{"compound": "first intermediate in the aqueous cleavage of the Si-H bond of Si(SiH3)F2-H (a cluster model of silicon) by NH2O⁻", "system": "3 further explicit waters, etchant at 1 mol/L, associative path; at this point: adduct", "method": "ωB97M-V/SMD//B3LYP-D4", "WBI of the Si–H bond to the leaving group": 0.84, "intrinsic atomic orbital (IAO) charge on the Si center [e]": 1.31, "q_IAO(leaving H) [e]": -0.23, "new-bond Si–O Wiberg index": 0.51}
{"compound": "the second transition state in the aqueous oxidation of the Si-H bond of Si-H on the dimer of a nine-atom cage cut from Si(100) and capped with H (a cluster model of silicon) by ClO⁻", "system": "3 further explicit waters, etchant at 1 mol/L, multistep oxidation; at this point: H-O forms, Si-H breaks and O-Cl breaks", "method": "ωB97M-V/SMD//B3LYP-D4", "WBI of the Si–H bond to the leaving group": 0.64, "intrinsic atomic orbital (IAO) charge on the Si center [e]": 0.41, "q_IAO(leaving H) [e]": -0.09}
{"compound": "second transition state in the aqueous cleavage of the Si-H bond of Si(SiH3)(OH)2-H (a cluster model of silicon) by NH2O⁻", "system": "3 further explicit waters, etchant at 1 mol/L, associative path; at this point: Si-H breaks", "method": "ωB97M-V/SMD//B3LYP-D4", "WBI of the Si–H bond to the leaving group": 0.10, "intrinsic atomic orbital (IAO) charge on the Si center [e]": 1.47, "q_IAO(leaving H) [e]": -0.53}
{"compound": "second transition state in the aqueous oxidation of the Si-H bond of SiH-H on an edge of a ten-atom cage cut from silicon and capped with H, as on a (100) face (a cluster model of silicon) by ClO⁻", "system": "3 further explicit waters, etchant at 1 mol/L, multistep oxidation; at this point: H-O forms, Si-H breaks and O-Cl breaks", "method": "ωB97M-V/SMD//B3LYP-D4", "WBI of the Si–H bond to the leaving group": 0.62, "intrinsic atomic orbital (IAO) charge on the Si center [e]": 0.56, "q_IAO(leaving H) [e]": -0.10}
{"compound": "the intermediate in the aqueous cleavage of the Si-H bond of Si(OH)3-H by HF2⁻ with NH4⁺", "system": "3 further explicit waters, etchant at 1 mol/L, its parts already together, associative path; at this point: adduct", "method": "ωB97M-V/SMD//B3LYP-D4", "WBI of the Si–H bond to the leaving group": 0.82, "intrinsic atomic orbital (IAO) charge on the Si center [e]": 1.67, "q_IAO(leaving H) [e]": -0.25, "new-bond Si–F Wiberg index": 0.44}
{"compound": "second transition state in the aqueous oxidation of the Si-H bond of SiF3-H by H2SO5", "system": "3 further explicit waters, etchant at 1 mol/L, its parts already together, multistep oxidation; at this point: H-O forms, Si-H breaks, O-O breaks and H transfer", "method": "ωB97M-V/SMD//B3LYP-D4", "WBI of the Si–H bond to the leaving group": 0.56, "intrinsic atomic orbital (IAO) charge on the Si center [e]": 1.86, "q_IAO(leaving H) [e]": -0.16}
{"compound": "second transition state in the aqueous cleavage of the Si-H bond of Si(OSiH3)(SiH3)2-H (a cluster model of silicon's native oxide) by water (helped by NH3)", "system": "3 further explicit waters, etchant at 1 mol/L, associative path; at this point: Si-H breaks and H transfer", "method": "ωB97M-V/SMD//B3LYP-D4", "WBI of the Si–H bond to the leaving group": 0.20, "intrinsic atomic orbital (IAO) charge on the Si center [e]": 0.98, "q_IAO(leaving H) [e]": -0.32}
{"compound": "second transition state in the aqueous oxidation of the Si-H bond of SiH-H on an edge of a ten-atom cage cut from silicon and capped with H, as on a (100) face (a cluster model of silicon) by H2O2 with NH3", "system": "3 further explicit waters, etchant at 1 mol/L, its parts already together, multistep oxidation; at this point: H-O forms, Si-H breaks, O-O breaks and H transfer", "method": "ωB97M-V/SMD//B3LYP-D4", "remark": "probably too high, as this functional overestimates saddles with a long O-O bond", "WBI of the Si–H bond to the leaving group": 0.56, "intrinsic atomic orbital (IAO) charge on the Si center [e]": 0.58, "q_IAO(leaving H) [e]": -0.12}
{"compound": "first transition state in the aqueous cleavage of the Si-H bond of Si(OSiH3)2(SiH3)-H (a cluster model of silicon's native oxide) by HF with H3O⁺", "system": "3 further explicit waters, etchant at 1 mol/L, its parts already together, associative path; at this point: Si-F forms and 2 H transfers", "method": "ωB97M-V/SMD//B3LYP-D4", "WBI of the Si–H bond to the leaving group": 0.86, "intrinsic atomic orbital (IAO) charge on the Si center [e]": 1.20, "q_IAO(leaving H) [e]": -0.19, "Si-F Wiberg bond order (forming bond)": 0.24}
{"compound": "the first intermediate in the aqueous cleavage of the Si-H bond of SiH(NH2)2-H (a cluster model of hydrogen-rich nitride or polysilazane) by water", "system": "3 further explicit waters, in pure water, associative path; at this point: adduct", "method": "ωB97M-V/SMD//B3LYP-D4", "WBI of the Si–H bond to the leaving group": 0.85, "intrinsic atomic orbital (IAO) charge on the Si center [e]": 1.27, "q_IAO(leaving H) [e]": -0.23, "new-bond Si–O Wiberg index": 0.44}